r2SCAN predicts that Zn4P6N12Se [I-43m] has a static dielectric constant κ of 8.2.